{"formula": "TaMoPt4Si6", "sg": "Pm", "case": "+0.8% uniaxial strain along [001]", "xc": "MACE-MPA-0 (machine-learned potential)", "volume per atom [Å^3/atom]": 15.1}
{"formula": "BaSrHf2O6", "sg": "Fm-3m", "xc": "GGA-PBEsol", "calculated band gap [eV]": 3.71}
{"formula": "BaCaF4", "sg": "R-3m, #166", "case": "same cell size and shape as SrCaF4", "xc": "GGA-PBEsol", "mean nearest-neighbour distance [Å]": 2.312, "mean bond length between the Ba site and its 8 nearest neighbours [Å]": 2.522}
{"formula": "TiPtS2Se2", "sg": "P2/m, #10", "case": "same cell size and shape as SnPtS2Se2", "xc": "PBE+D3(BJ)", "mean nearest-neighbour distance [Å]": 2.485, "mean bond length between the Ti site and its 6 nearest neighbours [Å]": 2.532}
{"formula": "Ag2O", "sg": "Fm-3m", "xc": "GGA-PBEsol", "calculated band gap [eV]": 0.00, "measured": "Ag2O (Pn-3m): band gap = 1.2 eV (approximate value)"}
{"formula": "Ga3AlB2N6", "sg": "Amm2, #38", "xc": "rev-vdW-DF2", "volume per atom [Å^3/atom]": 12.6}
{"formula": "SnSb2Se2Te2", "case": "two-dimensional crystal, uniaxial strain of +3.2% parallel to the shortest primitive vector", "xc": "GGA-PBE", "strain energy [meV atom⁻¹]": 4.784, "σ2D (uniaxial, tensile positive) [N/m]": 2.201}
{"formula": "Pb3S2Se", "sg": "P3m1, #156", "xc": "GGA-PBE", "ΔEf [eV per atom]": -0.39}
{"formula": "Sr3Ti2HfO9", "sg": "P4/mmm, #123", "xc": "MACE-MPA-0 (machine-learned potential)", "lowest optical phonon frequency at Γ (imaginary shown as negative) [cm⁻¹]": -194.3}
{"formula": "SnS", "case": "two-dimensional crystal, εxx = +3.2%, other strain components zero, x ∥ shortest lattice vector", "xc": "LDA", "remark": "doubtful: the k-points may have missed a band edge, or a crossing of bands", "electron affinity χ [eV]": 3.58}
{"formula": "cubic GeTe", "case": "under 4 GPa pressure", "xc": "r²SCAN", "calculated band gap [eV]": 0.00, "measured": "GeTe (R3m) at ambient pressure: optical gap = 0.5 eV"}
{"formula": "CdZnCl2Br2", "sg": "Cm, #8", "case": "(100) in-plane biaxial strain of +2%", "xc": "r2SCAN+D3(BJ)", "calculated band gap [eV]": 3.63}
{"formula": "PdFe2", "sg": "Immm, #71", "xc": "GGA-PBE", "electronic density of states near the Fermi level (within about 0.2 eV) [states/eV per atom]": 0.896, "mean Fermi speed [10⁵ m/s]": 3.332, "DOS spin polarization near EF [%]": -67.59, "largest single-site spin moment (m_max) [Bohr magnetons]": 2.733}
{"formula": "AuSe2", "sg": "Pnnm", "xc": "GGA-PBE", "crystal density [g/cm³]": 7.232, "mean nearest-neighbour distance [Å]": 2.460, "lattice parameter a [Å]": 5.133, "lattice parameter c [Å]": 3.939, "mean bond length between the Au site and its 6 nearest neighbours [Å]": 2.907}
{"formula": "CdHgSeTe", "sg": "R3m, #160", "case": "(0001) in-plane biaxial strain of +3%", "xc": "Stillinger-Weber (force field)", "volume per atom [Å^3/atom]": 31.8}
{"formula": "CsCl-type TiNi", "xc": "PET-OMat-S (machine-learned potential)", "G_VRH [GPa]": 32.52, "Young's modulus (Voigt–Reuss–Hill average) [GPa]": 91.15, "single-crystal elastic constant C11 [GPa]": 178.3, "single-crystal elastic constant C12 [GPa]": 142.0, "single-crystal elastic constant C44 [GPa]": 48.00, "Poisson's ratio (Voigt–Reuss–Hill average)": 0.401, "measured": "Young's modulus = 83 GPa (austenite, approximate), C11 = 180 GPa (B2), C12 = 150 GPa (B2), C44 = 40 GPa (B2), Poisson's ratio = 0.33 (austenite, typical value for wire); TiNi (phase not stated): shear modulus = 27 GPa (parent (austenite) phase)"}
{"formula": "In4TeSe2S", "sg": "P3m1, #156", "xc": "PBE+D3(BJ)", "single-crystal elastic constant C33 [GPa]": 33.63, "single-crystal elastic constant C44 [GPa]": 10.64}
{"formula": "SnCdO2", "sg": "P4mm, #99", "xc": "LDA+SOC", "volume per atom [Å^3/atom]": 16.0}
{"formula": "rutile HfO2", "xc": "HSE06@PBE", "calculated lowest direct bandgap [eV]": 5.847, "measured": "HfO2 (phase not stated): smallest direct gap = 5.9 eV"}
{"formula": "Pb6ZnTe7", "sg": "R-3m, #166", "xc": "MACE-MPA-0 (machine-learned potential)", "volume per atom [Å^3/atom]": 33.6}
{"formula": "L12 MnZn3", "case": "FM", "xc": "RPBE", "electronic density of states near the Fermi level (within about 0.4 eV) [states/eV per atom]": 0.555, "DOS spin polarization near EF [%]": -30.79, "largest single-site spin moment (m_max) [Bohr magnetons]": 2.926, "measured": "MnZn3 (α): ordered moment = 2.5 μB (for Mn, neutron diffraction)"}
{"formula": "ScAlO3", "sg": "R3c, #161", "case": "under 6 GPa pressure", "xc": "MACE-MPA-0 (machine-learned potential)", "remark": "without LO-TO splitting", "ω_max(Γ) [cm⁻¹]": 728}
{"formula": "SnAl2HfO6", "sg": "P4/mmm", "case": "at 2 GPa", "xc": "GGA-PBE", "volume per atom [Å^3/atom]": 10.2}
{"formula": "Na2CeYSe4", "sg": "C2/m", "xc": "r²SCAN", "total magnetic moment per atom [μ_B/atom]": 0.12}